First-principles data

| crystal | symmetry | case | functional | remark | ¹³⁹La Fermi contact hyperfine coupling [MHz] | anisotropic HF constant b of ¹³⁹La (defined by A∥ = a + 2b) [MHz] |
|---|---|---|---|---|---|---|
| hexagonal lanthanum sesquioxide | P-3m1 | F-on-O substitution (F_O), charge 0, spin 1/2, on the O site with 6 La at a mean 2.73 Å, about C3v symmetry, nucleus: La with 6 O at 2.33 to 2.79 Å and 1 F at 2.79 Å, 3.73 Å from the atom with the most spin, mean of 3 alike | DD-PBE0 on HSE06 geometries | hardly checked against measurements for such a metal; this charge is never the stable one; the defect's images may have set the spin's place; the orbital term is left out, and may be large; the isotropic part lacks core polarization | -13.3 | 2.85 |
| ordered Hf0.5Zr0.5O2 | Pc | La-on-Hf substitution (La_Hf), polar orthorhombic phase, Hf and Zr in alternate (001) planes, charge +2, spin 3/2, about C1 symmetry, nucleus: La with 8 O at 2.29 to 2.95 Å, part of the defect, 4.66 Å from the atom with the most spin | r²SCAN on HSE06 geometries | a lower, rearranged state exists; the defect's images may have set the spin's place; the isotropic part lacks core polarization | 52.6 | 13.9 |
| monoclinic HfO2 | P21/c | La on Hf's site next to a vacancy of O, charge 0, spin 1/2, on the O site with 3 Hf at a mean 2.08 Å, about C1 symmetry, nucleus: La with 7 O at 2.23 to 3.13 Å, part of the defect, 3.74 Å from the atom with the most spin | r²SCAN on HSE06 geometries | hardly checked against measurements for such a metal; the isotropic part lacks core polarization | 413 | 43.5 |
| corundum (aluminum(III) oxide) | - | La-on-Al substitution (La_Al), charge +2, spin 1, about C1 symmetry, nucleus: La with 10 O at 2.13 to 3.02 Å, part of the defect, 4.14 Å from the atom with the most spin | DD-PBE0 on HSE06 geometries | the isotropic part lacks core polarization | 77.3 | 20.3 |